Calculated properties

| formula | symmetry | system | theory | work function Φ [eV] | experiment |
|---|---|---|---|---|---|
| MoPt2 | Immm | (010) face, 5.9 Å thin film | DFT-PBEsol | 4.93 | - |
| simple cubic Ge | Pm-3m | (111) surface, 9.2 Å film | DFT-PBE | 4.08 | Ge (Fd-3m): work function = 4.8 eV (single crystal, (111) face, photoelectric) |
| TiGa3 | - | (100)-oriented slab, ≈8 Å thick, Ga → Al substitution at the outermost Ga sites | DFT-PBEsol | 4.45 | - |
| NiPtGeSi | Pmn21 | (100) face, 5.3 Å thin film | DFT-r2SCAN | 4.75 | - |
| AuGe2 | - | (311)-oriented slab, ~8 Å thick | DFT-PBEsol | 4.55 | - |
| HfW | Pm-3m | (110) face, 14.0 Å thin film | DFT (LDA) | 4.59 | - |
| orthorhombic dinickel germanide | - | (001) face, 14.5 Å thin film | DFT-PBE | 4.50 | - |
| rutile vanadium dioxide | P42/mnm | (100) face, 11.3 Å thin film | DFT-PBEsol | 5.79 | VO2 (P21/c): work function = 4.81 eV |
| NiAs-type SnCu | - | (11-20) face, 8.2 Å thin film | DFT-r2SCAN | 4.60 | - |
| delta′-dititanium nitride | I41/amd | (110) face, 4.4 Å thin film | DFT-PBEsol | 3.32 | - |
| Heusler LiAg2Sn | Fm-3m | (110) face, 6.9 Å thin film | DFT-PBE | 4.19 | - |
| hafnium ditelluride (HfTe2) | - | 2D form | DFT (LDA) | 5.05 | - |
| YCu | Pm-3m | (110) surface, 12.1 Å film | DFT-r2SCAN | 3.25 | - |
| AgNiIn | I4mm | (100) surface, 6.3 Å film | DFT-r2SCAN | 4.24 | - |
| MnNiP | Pnma | (010) face, 6.9 Å thin film | DFT (LDA) | 4.59 | - |
| ordered NiGe0.5Si0.5 | Pmn21 | (100) face, 6.7 Å thin film | DFT (LDA) | 4.69 | - |